First-principles data

formula  space group  case  theory  remark  result
C6H8O4  P1  -  HSE06+D3  doubtful  mh* (harmonic average over directions) 4.884 m_0
Ta4VW  Pmmm  -  DFT (r2SCAN)  -  cell volume per atom 16.9 Å³/atom
Ta5WCo4  P4/mmm  -  DFT-LDA  doubtful: it includes the strain energy of another functional's geometry  ΔHf -0.11 eV per atom
Ta2MoSi2  P4/mbm  -  DFT (r2SCAN)  -  elastic constant C33 316.8 GPa; elastic constant C44 163.3 GPa; Voigt-Reuss-Hill Poisson ratio ν_VRH 0.258; longitudinal sound speed in the polycrystalline material 6.032 km/s; aggregate shear-wave velocity VS 3.443 km/s; Debye temperature from elastic wave velocities 460.1 K
FeCo2Si  P4/mmm  using the FeCo2Ga cell parameters  DFT (PBEsol)  -  mL (most magnetic element) 0.066 Bohr magnetons
MnAu5  Pmmn  non-spin-polarized  SCAN  doubtful: it includes the strain energy of another functional's geometry  energy relative to the FM-initialized state 3221 meV per Mn atom
SnGeSe2  C2/m  -1% strain applied along the [0001] axis  PET-MAD-S 1.6 (machine-learned potential)  -  cell volume per atom 24.8 Å³/atom
C10H7F2NO3S  P-1  -  DFT-LDA  -  calculated bandgap 2.74 eV